| Compound | System | Functional | Remark | Result |
|---|---|---|---|---|
| the gas-phase reaction LaCp2(NEt2) → LaCp2 + NEt2 | - | a collision-limit estimate on ωB97M-V//PBE0-D3(BJ) | not checked against measurements | log10 of the upper limit to the high-pressure-limit rate constant (s⁻¹) at 200 °C -18.4; log10 of the upper limit to the high-pressure-limit rate constant (s⁻¹) at 300 °C -11.6; log10 of the upper limit to the high-pressure-limit rate constant (s⁻¹) at 400 °C -6.8 |
| the gas-phase reaction TaCpCl4 → TaCpCl3 + Cl | - | a collision-limit estimate on ωB97M(2)//PBE0-D3(BJ) | not checked against measurements | log10 of the upper limit to the high-pressure-limit rate constant (s⁻¹) at 200 °C -18.9; log10 of the upper limit to the high-pressure-limit rate constant (s⁻¹) at 300 °C -12.7; log10 of the upper limit to the high-pressure-limit rate constant (s⁻¹) at 400 °C -8.3 |
| gas-phase reaction AlMeCl2(NMe3) → AlMeCl2 + NMe3 | - | a collision-limit estimate on CCSD(T)//PBE0-D3(BJ) | not checked against measurements | log10 of the upper limit to the high-pressure-limit rate constant (s⁻¹) at 200 °C 1.7; log10 of the upper limit to the high-pressure-limit rate constant (s⁻¹) at 300 °C 4.7; log10 of the upper limit to the high-pressure-limit rate constant (s⁻¹) at 400 °C 6.8 |
| gas-phase reaction Rh(iPr-amd)3 → Rh(iPr-amd)2 + iPr-amd | iPr-amd: N,N'-diisopropylacetamidinato | a collision-limit estimate on ωB97M(2)//PBE0-D3(BJ) | not checked against measurements | log10 of the upper limit to the high-pressure-limit rate constant (s⁻¹) at 300 °C -2.7; log10 of the upper limit to the high-pressure-limit rate constant (s⁻¹) at 400 °C 1.2 |
| the gas-phase reaction TaF5(NCMe) → TaF5 + MeCN | NCMe: acetonitrile | a collision-limit estimate on ωB97M-V//PBE0-D3(BJ) | not checked against measurements | log10 of the upper limit to the high-pressure-limit rate constant (s⁻¹) at 200 °C 7.0; log10 of the upper limit to the high-pressure-limit rate constant (s⁻¹) at 300 °C 8.8; log10 of the upper limit to the high-pressure-limit rate constant (s⁻¹) at 400 °C 10.0 |
| gas-phase reaction Cr(CO)5(PH3) → Cr(CO)5 + PH3 | - | a collision-limit estimate on CCSD(T)//PBE0-D3(BJ) | not checked against measurements; the program warned about an electronic state | log10 of the upper limit to the high-pressure-limit rate constant (s⁻¹) at 200 °C 0.6; log10 of the upper limit to the high-pressure-limit rate constant (s⁻¹) at 300 °C 3.6; log10 of the upper limit to the high-pressure-limit rate constant (s⁻¹) at 400 °C 5.7 |
| gas-phase reaction VCl3(SMe) → VCl3 + SMe | - | a collision-limit estimate on CCSD(T)//PBE0-D3(BJ) | not checked against measurements; the program warned about an electronic state | log10 of the upper limit to the high-pressure-limit rate constant (s⁻¹) at 200 °C -7.2; log10 of the upper limit to the high-pressure-limit rate constant (s⁻¹) at 300 °C -2.7; log10 of the upper limit to the high-pressure-limit rate constant (s⁻¹) at 400 °C 0.4 |
| gas-phase reaction BMe2(SiCl3) → BMe2 + SiCl3 | - | a collision-limit estimate on ωB97M-V//PBE0-D3(BJ) | not checked against measurements | log10 of the upper limit to the high-pressure-limit rate constant (s⁻¹) at 200 °C -22.5; log10 of the upper limit to the high-pressure-limit rate constant (s⁻¹) at 300 °C -15.2; log10 of the upper limit to the high-pressure-limit rate constant (s⁻¹) at 400 °C -10.1 |
| gas-phase reaction W(CO)5(PF3) → W(CO)4(PF3) + CO | - | a collision-limit estimate on CCSD(T)//PBE0-D3(BJ) | not checked against measurements | log10 of the upper limit to the high-pressure-limit rate constant (s⁻¹) at 200 °C -2.2; log10 of the upper limit to the high-pressure-limit rate constant (s⁻¹) at 300 °C 1.4; log10 of the upper limit to the high-pressure-limit rate constant (s⁻¹) at 400 °C 3.9 |
| gas-phase reaction [Ca(Me-amd)2]2 → 2 Ca(Me-amd)2 | Me-amd: N,N'-dimethylacetamidinato | a collision-limit estimate on ωB97M(2)//PBE0-D3(BJ) | not checked against measurements | log10 of the upper limit to the high-pressure-limit rate constant (s⁻¹) at 200 °C -1.3; log10 of the upper limit to the high-pressure-limit rate constant (s⁻¹) at 300 °C 2.2; log10 of the upper limit to the high-pressure-limit rate constant (s⁻¹) at 400 °C 4.7 |
| the gas-phase reaction LaCp2(NHMe) → LaCp2 + NHMe | - | a collision-limit estimate on r2SCAN-D4//PBE0-D3(BJ) | not checked against measurements | log10 of the upper limit to the high-pressure-limit rate constant (s⁻¹) at 200 °C -18.1; log10 of the upper limit to the high-pressure-limit rate constant (s⁻¹) at 300 °C -11.5; log10 of the upper limit to the high-pressure-limit rate constant (s⁻¹) at 400 °C -6.9 |
| gas-phase reaction MoCl5(PH3) → MoCl5 + PH3 | - | a collision-limit estimate on CCSD(T)//PBE0-D3(BJ) | not checked against measurements | log10 of the upper limit to the high-pressure-limit rate constant (s⁻¹) at 200 °C 10.5; log10 of the upper limit to the high-pressure-limit rate constant (s⁻¹) at 300 °C 11.7; log10 of the upper limit to the high-pressure-limit rate constant (s⁻¹) at 400 °C 12.6 |
| gas-phase reaction Hf(NiPr2)(OMe)3 → Hf(OMe)3 + NiPr2 | - | a collision-limit estimate on CCSD(T)//PBE0-D3(BJ) | not checked against measurements | log10 of the upper limit to the high-pressure-limit rate constant (s⁻¹) at 200 °C -21.3; log10 of the upper limit to the high-pressure-limit rate constant (s⁻¹) at 300 °C -14.0; log10 of the upper limit to the high-pressure-limit rate constant (s⁻¹) at 400 °C -8.8 |
| the gas-phase reaction [Y(OMe)3]2 → 2 Y(OMe)3 | - | a collision-limit estimate on ωB97M-V//PBE0-D3(BJ) | not checked against measurements | log10 of the upper limit to the high-pressure-limit rate constant (s⁻¹) at 200 °C -8.0; log10 of the upper limit to the high-pressure-limit rate constant (s⁻¹) at 300 °C -3.1; log10 of the upper limit to the high-pressure-limit rate constant (s⁻¹) at 400 °C 0.3 |
| gas-phase reaction Ti(C5Me5)(OMe)3 → Ti(OMe)3 + C5Me5 | - | a collision-limit estimate on r2SCAN-D4//PBE0-D3(BJ) | not checked against measurements | log10 of the upper limit to the high-pressure-limit rate constant (s⁻¹) at 200 °C -10.5; log10 of the upper limit to the high-pressure-limit rate constant (s⁻¹) at 300 °C -5.0; log10 of the upper limit to the high-pressure-limit rate constant (s⁻¹) at 400 °C -1.1 |
| gas-phase reaction Rh(Me-amd)(CO)2 → Rh(CO)2 + Me-amd | Me-amd: N,N'-dimethylacetamidinato | a collision-limit estimate on CCSD(T)//PBE0-D3(BJ) | not checked against measurements; the program warned about an electronic state | log10 of the upper limit to the high-pressure-limit rate constant (s⁻¹) at 200 °C -23.2; log10 of the upper limit to the high-pressure-limit rate constant (s⁻¹) at 300 °C -15.5; log10 of the upper limit to the high-pressure-limit rate constant (s⁻¹) at 400 °C -10.1 |
| gas-phase reaction TiCpI3 → TiCpI2 + I | - | a collision-limit estimate on CCSD(T)//PBE0-D3(BJ) | not checked against measurements | log10 of the upper limit to the high-pressure-limit rate constant (s⁻¹) at 200 °C -8.0; log10 of the upper limit to the high-pressure-limit rate constant (s⁻¹) at 300 °C -3.7; log10 of the upper limit to the high-pressure-limit rate constant (s⁻¹) at 400 °C -0.6 |
| gas-phase reaction [Sr(NEt2)2]2 → 2 Sr(NEt2)2 | - | a collision-limit estimate on ωB97M-V//PBE0-D3(BJ) | not checked against measurements | log10 of the upper limit to the high-pressure-limit rate constant (s⁻¹) at 200 °C -4.6; log10 of the upper limit to the high-pressure-limit rate constant (s⁻¹) at 300 °C -0.1; log10 of the upper limit to the high-pressure-limit rate constant (s⁻¹) at 400 °C 3.1 |
| the gas-phase reaction Cu(allyl)2 → Cu(allyl) + allyl | - | a collision-limit estimate on CCSD(T)//PBE0-D3(BJ) | not checked against measurements; a large T1 diagnostic; the program warned about an electronic state | log10 of the upper limit to the high-pressure-limit rate constant (s⁻¹) at 200 °C 1.7 |
| gas-phase reaction Fe(CO)4(CNMe) → Fe(CO)4 + CNMe | CNMe: methyl isocyanide | a collision-limit estimate on r2SCAN-D4//PBE0-D3(BJ) | not checked against measurements; a ground state's spin is unsure | log10 of the upper limit to the high-pressure-limit rate constant (s⁻¹) at 200 °C -2.8; log10 of the upper limit to the high-pressure-limit rate constant (s⁻¹) at 300 °C 1.1 |
| gas-phase reaction TaF5(NH3) → TaF5 + NH3 | - | a collision-limit estimate on CCSD(T)//PBE0-D3(BJ) | not checked against measurements | log10 of the upper limit to the high-pressure-limit rate constant (s⁻¹) at 200 °C 2.4; log10 of the upper limit to the high-pressure-limit rate constant (s⁻¹) at 300 °C 4.9; log10 of the upper limit to the high-pressure-limit rate constant (s⁻¹) at 400 °C 6.6 |
| gas-phase reaction Cr(CO)5(NH3) → Cr(CO)5 + NH3 | - | a collision-limit estimate on r2SCAN-D4//PBE0-D3(BJ) | not checked against measurements | log10 of the upper limit to the high-pressure-limit rate constant (s⁻¹) at 200 °C 3.5; log10 of the upper limit to the high-pressure-limit rate constant (s⁻¹) at 300 °C 5.9; log10 of the upper limit to the high-pressure-limit rate constant (s⁻¹) at 400 °C 7.6 |
| gas-phase reaction Mn(SiH3)(CO)5 → Mn(SiH3)(CO)4 + CO | - | a collision-limit estimate on r2SCAN-D4//PBE0-D3(BJ) | not checked against measurements | log10 of the upper limit to the high-pressure-limit rate constant (s⁻¹) at 200 °C -3.8; log10 of the upper limit to the high-pressure-limit rate constant (s⁻¹) at 300 °C 0.1; log10 of the upper limit to the high-pressure-limit rate constant (s⁻¹) at 400 °C 2.9 |
| gas-phase reaction Mg(SiH3)2 → Mg(SiH3) + SiH3 | - | a collision-limit estimate on PBE0-D3(BJ) | not checked against measurements | log10 of the upper limit to the high-pressure-limit rate constant (s⁻¹) at 400 °C -0.6 |
| gas-phase reaction Mo(PF3)5 → Mo(PF3)4 + PF3 | - | a collision-limit estimate on PBE0-D3(BJ) | not checked against measurements | log10 of the upper limit to the high-pressure-limit rate constant (s⁻¹) at 200 °C 0.1; log10 of the upper limit to the high-pressure-limit rate constant (s⁻¹) at 300 °C 3.3; log10 of the upper limit to the high-pressure-limit rate constant (s⁻¹) at 400 °C 5.6 |
| gas-phase reaction Y(OMe)3 → Y(OMe)2 + OMe | - | a collision-limit estimate on r2SCAN-D4//PBE0-D3(BJ) | not checked against measurements | log10 of the upper limit to the high-pressure-limit rate constant (s⁻¹) at 200 °C -29.5; log10 of the upper limit to the high-pressure-limit rate constant (s⁻¹) at 300 °C -21.1; log10 of the upper limit to the high-pressure-limit rate constant (s⁻¹) at 400 °C -15.3 |
| gas-phase reaction Hf(NMe2)(OMe)3 → Hf(OMe)3 + NMe2 | - | a collision-limit estimate on PBE0-D3(BJ) | not checked against measurements | log10 of the upper limit to the high-pressure-limit rate constant (s⁻¹) at 200 °C -19.9; log10 of the upper limit to the high-pressure-limit rate constant (s⁻¹) at 300 °C -13.1; log10 of the upper limit to the high-pressure-limit rate constant (s⁻¹) at 400 °C -8.2 |
| gas-phase reaction ZnCpMe → ZnCp + Me | - | a collision-limit estimate on CCSD(T)//PBE0-D3(BJ) | not checked against measurements | log10 of the upper limit to the high-pressure-limit rate constant (s⁻¹) at 200 °C -16.4; log10 of the upper limit to the high-pressure-limit rate constant (s⁻¹) at 300 °C -10.4; log10 of the upper limit to the high-pressure-limit rate constant (s⁻¹) at 400 °C -6.1 |
| the gas-phase reaction AlMeCl2(NH2Me) → AlMeCl2 + MeNH2 | - | a collision-limit estimate on r2SCAN-D4//PBE0-D3(BJ) | not checked against measurements | log10 of the upper limit to the high-pressure-limit rate constant (s⁻¹) at 200 °C 2.0; log10 of the upper limit to the high-pressure-limit rate constant (s⁻¹) at 300 °C 4.9; log10 of the upper limit to the high-pressure-limit rate constant (s⁻¹) at 400 °C 6.9 |
| gas-phase reaction YCl3(NCMe) → YCl3 + MeCN | NCMe: acetonitrile | a collision-limit estimate on PBE0-D3(BJ) | not checked against measurements | log10 of the upper limit to the high-pressure-limit rate constant (s⁻¹) at 200 °C 2.8 |
| gas-phase reaction AlCp3 → AlCp2 + Cp | - | a collision-limit estimate on CCSD(T)//PBE0-D3(BJ) | not checked against measurements | log10 of the upper limit to the high-pressure-limit rate constant (s⁻¹) at 200 °C -9.1; log10 of the upper limit to the high-pressure-limit rate constant (s⁻¹) at 300 °C -3.9; log10 of the upper limit to the high-pressure-limit rate constant (s⁻¹) at 400 °C -0.3 |
| gas-phase reaction Fe(triaz)3 → Fe(triaz)2 + triaz | triaz: 1,3-diisopropyltriazenido | a collision-limit estimate on ωB97M(2)//PBE0-D3(BJ) | not checked against measurements; the functionals disagree widely; far from the other functionals; a ground state's spin is unsure | log10 of the upper limit to the high-pressure-limit rate constant (s⁻¹) at 300 °C 0.5 |